LDA on rescaled PBEsol geometries predicts that the [1-11] step on the (110) surface of tungsten silicide (C11b structure, unreconstructed, one layer high, from the vicinal (2 1 -1) surface with terraces 5.9 Å wide, third lowest-energy edge termination in PBEsol at midway chemical potentials, whose least coordinated atom is W with 5 neighbours, with 1 fewer Si atom per period than the crystal and its terraces would have) (remark: the same calculation in r2SCAN+rVV10 missed its lab check) has an E_step per period (μ halfway between the pure-element limits) of 1976 meV, a step energy per unit length at chemical potentials midway between the pure-element limits of 438.8 meV/Å, a step formation energy per period in the W-rich limit (μ_W of pure W) of 1652 meV and a step formation energy per period in the Si-rich limit (μ_Si of pure Si) of 2300 meV.
DD-PBE0 on HSE06 geometries gives Ga on Si's site next to a vacancy of Si in diamond cubic Si in Fd-3m (charge 0, spin 1/2, about Cs symmetry, nucleus: Si with 4 Si at 2.35 to 2.36 Å, 3.83 Å from the atom with the most spin, mean of 2 alike) a net spin within the atom's Voronoi cell of 0.036 electrons.
LAK on r2SCAN geometries predicts that an H atom (neighbours Ga at 1.67 Å (which has 5 O), Zn at 1.79 Å (3 O); nearest O at 2.52 and 2.63 Å) at an O vacancy holding one H (charge +1; as H on metal; the missing O was bonded to 1 In, 1 Ga and 2 Zn; nearest metals Ga at 1.9 Å, In at 2.2 Å, Zn at 2.3 Å, Zn at 2.5 Å and Zn at 3.6 Å) in amorphous InGaZnO4 (cooled at 270 K/ps) (remark: such values missed their lab check, which had only other elements; a learned potential made the glass; includes a lasting rearrangement of the glass) has a ²H NMR quadrupolar coupling parameter C_Q of 0.076 MHz and a quadrupolar asymmetry parameter η_Q of 0.08.
rev-vdW-DF2//r2SCAN+rVV10 gives SiMe3(NMe2) adsorbed on bare MgO(100) (coverage 0.71 per nm², intact) (remark: not checked against measurements) a ΔE_ads (negative means binding) of -0.65 eV.